Calculated properties

Q: What does r2SCAN give for VCrCoSi (F-43m)?
A: The wavelength at the reflectance minimum is 600 nm and the reflectance at the dip is 49 %.

Task: estimate the r2SCAN result for MoMnFe2 (F-43m).
Answer: wavelength at the reflectance minimum 500 nm and reflectance at the dip 56 %

Q: What does r2SCAN give for Sc2Mg2CuAu2Zn (P-4m2)?
A: The wavelength at the reflectance minimum is 440 nm and the reflectance at the dip is 34 %.

Q: What does r2SCAN give for MgRh6SiP3 (P-6m2)?
A: The wavelength at the reflectance minimum is 460 nm and the reflectance at the dip is 45 %.

Task: estimate the r2SCAN result for Ta2Pd6Pt (C2/m).
Answer: wavelength at the reflectance minimum 420 nm and reflectance at the dip 53 %

Task: estimate the r2SCAN+rVV10 result for CdBiSb (P3m1).
Answer: wavelength at the reflectance minimum 630 nm and reflectance at the dip 75 %

Q: What does r2SCAN give for SrCaAu10 (Pmmm)?
A: The wavelength at the reflectance minimum is 690 nm and the reflectance at the dip is 61 %.

Task: estimate the r2SCAN result for Pt2InSn2 (P63/mmc).
Answer: wavelength at the reflectance minimum 580 nm and reflectance at the dip 53 %

Task: estimate the r2SCAN result for CoSnS (Pmn21).
Answer: wavelength at the reflectance minimum 720 nm and reflectance at the dip 48 %

Q: What does r2SCAN give for Sr2Ag3InGe4 (P-4m2)?
A: The wavelength at the reflectance minimum is 630 nm and the reflectance at the dip is 45 %.

Task: estimate the r2SCAN result for NbZn3Ga3 (R-3m).
Answer: wavelength at the reflectance minimum 670 nm and reflectance at the dip 37 %

Q: What does r2SCAN give for VMn2Ru3 (P4/mmm)?
A: The wavelength at the reflectance minimum is 740 nm and the reflectance at the dip is 61 %.

Task: estimate the r2SCAN result for ScMgRhCu (F-43m).
Answer: wavelength at the reflectance minimum 540 nm and reflectance at the dip 42 %

Task: estimate the r2SCAN result for MgIr2Sn (Fm-3m).
Answer: wavelength at the reflectance minimum 580 nm and reflectance at the dip 46 %

Q: What does r2SCAN give for SrAg2AlS4 (I222)?
A: The wavelength at the reflectance minimum is 500 nm and the reflectance at the dip is 13 %.

Q: What does r2SCAN+rVV10 give for LaSbSe (P4/nmm)?
A: The wavelength at the reflectance minimum is 460 nm and the reflectance at the dip is 28 %.